Simulation summary

crystal & space group & case & functional & remark & result \\
\hline
Al3InSe4 & P63mc & constrained to the InAl3Te4 lattice & rVV10 & - & calculated band gap 0.17 eV \\
YAlO3 (yttrium orthoaluminate) & Pmc21 & - & r2SCAN+rVV10 & doubtful & hole effective mass m_h* harmonically averaged over directions 1.527 m₀ \\
BaAl2S4 & I422 & - & PET-OMAD-S (machine-learned potential) & - & elastic stiffness constant C44 19.23 GPa; Poisson's ratio (Hill) 0.255; polycrystalline longitudinal sound velocity 4.409 km/s; polycrystalline shear wave velocity 2.528 km/s; Debye temperature from elastic constants 286.5 K \\
CuMgP & P63mc & - & PBE0 & - & calculated band gap 1.70 eV \\
RuLuKH6 & F-43m & - & PBEsol & - & m_e* 0.67 m₀ \\
Sc3Ni2Zn & P4/mmm & - & HSE06 & - & minimum optical phonon frequency ω_min at the Γ point (imaginary modes negative) 91.22 1/cm \\
Ga3CuP2Se2 & P-4m2 & - & r2SCAN & - & volume 21.0 Å3/atom \\
Co4NbTa3Ge4 & P-43m & -0.5% uniaxial deformation along [110] & MACE-MPA-0+D3(BJ) (machine-learned potential) & - & minimum optical phonon frequency ω_min at the Γ point (imaginary modes negative) 102.0 1/cm \\
ZrVBi & I4/mmm & - & r2SCAN+D3(BJ)-ATM & - & net spin moment 0.25 μB per atom \\
Zr4InGa & I422 & - & PET-OMAD-S (machine-learned potential) & - & elastic stiffness constant C44 68.23 GPa; Poisson's ratio (Hill) 0.276; polycrystalline longitudinal sound velocity 4.852 km/s; polycrystalline shear wave velocity 2.699 km/s; Debye temperature from elastic constants 324.0 K \\
CuLa2Mg3 & Pmm2 & - & HSE03 & - & volume 26.6 Å3/atom \\
CaGeSeO6 & P312 & - & PBEsol & - & modulus of rigidity (Hill average) 64.12 GPa; Young's modulus E in the Hill approximation 163.6 GPa; elastic stiffness constant C11 287.8 GPa; elastic stiffness constant C12 117.2 GPa; elastic stiffness constant C13 56.47 GPa \\